First-principles data

Formula & Symmetry & System & Functional & Result \\
\hline
Sr2Os4GeP3 & Amm2 & - & DFT-r2SCAN & longest Os–X distance (X = first-shell neighbor) 2.466 Å \\
SnGaFe$_4$Os$_2$ & Amm2 & +2.4% equibiaxial strain in (010) & DFT-PBEsol & longest Os–X distance (X = first-shell neighbor) 2.862 Å; ε$_⊥$ (normal to the (010) plane) -1.792 % \\
Os2Sb2TeS & P-1 & -3.6% uniaxial strain along [010] & DFT-r2SCAN & longest Os–X distance (X = first-shell neighbor) 2.893 Å; strain averaged over the two transverse directions 0.838 % \\